According to HSE06, SrCu2SiSe4 (Ama2) has a volume of 24.8 Å³ per atom.

At the r2SCAN+rVV10 level, Mn2NiBe (P4mm) shows a mass density of 6.55 g/cc, a crystal binding energy relative to isolated atoms of 4.08 eV/atom and an electronic DOS g(E_F) of 0.559 per eV per atom.

According to r2SCAN, Ba2MnNbO6 (I4/mmm) (remark: the crystal is unstable) has a −ΔE_rxn for CO2 uptake of 1.62 eV per molecule.

At the r2SCAN+rVV10 level, K2CaCrCl6 (P-1) shows a net magnetization of 0.00 Bohr magnetons per atom.

At the r2SCAN level, LiBH4 (lithium borohydride) (Cmc21) shows a ΔH_f of -0.35 eV/atom. Experimentally, LiBH4 (Pnma) has a formation enthalpy of -190.8 kJ/mol, or -0.3296 eV/atom (298 K).

At the HSE06+D3 level, BeGeF4 (P21/m) shows a theoretical direct gap E_g^dir of 6.85 eV, a mass density of 3.23 g/cc and an energy above the lowest-energy combination of other phases of 41 meV per atom.

According to PBE, Ga2BiSb (I-42d) has a mass density of 6.16 g/cc, a crystal binding energy relative to isolated atoms of 2.69 eV/atom and an electronic DOS g(E_F) of 0.04 per eV per atom.

At the r2SCAN level, La2Pt2Sb (P4/mbm) shows a mass density of 10.58 g/cc, an energy above the lowest-energy combination of other phases of 65 meV per atom, a crystal binding energy relative to isolated atoms of 5.60 eV/atom and an electronic DOS g(E_F) of 0.59 per eV per atom.

At the HSE06 level, Hg2As2O3 (I213) shows a theoretical energy gap of 0.00 eV.

According to r2SCAN+rVV10, CsCl-type cesium bromide (Pm-3m) has a mass density of 4.57 g/cc, an energy above the lowest-energy combination of other phases of -334 meV per atom and a crystal binding energy relative to isolated atoms of 3.19 eV/atom. As measured, it has a density of 4.43 g/cm³ (initial density of shock specimen) and a cohesive energy of 143.4 kcal/mol (298 K).

At the LDA level, NaFe4S4 (Cmmm) shows a net magnetization of 0.00 Bohr magnetons per atom.

At the r2SCAN level, SmMg3Rh2Hg2 (P4/mmm) (remark: 4f moments left out) shows a net magnetization of 0.00 Bohr magnetons per atom.